formula, system, method, remark, electronic reaction energy [eV], reaction free energy with each gas at 1 bar (200 °C) [eV], reaction free energy with each gas at 1 bar (300 °C) [eV], reaction free energy with each gas at 1 bar (400 °C) [eV]
the reaction Ir(C2H4)2(acac)(g) + 47/2 O3(g) → Ir(s) + 9 CO2(g) + 47/2 O2(g) + 15/2 H2O(g), acac: acetylacetonate, RPBE//rev-vdW-DF2, "this method missed its lab check, putting depositions too far uphill", -83.76, -94.05, -96.27, -98.43
the reaction 3 Ir(CH2CHCH2)3(g) + 5 SiH4(g) → Ir3Si5(s) + 9 CH3CHCH2(g) + 11/2 H2(g), -, optB88-vdW//rev-vdW-DF2, "this method missed its lab check, putting depositions too far uphill", -12.03, -16.58, -17.59, -18.61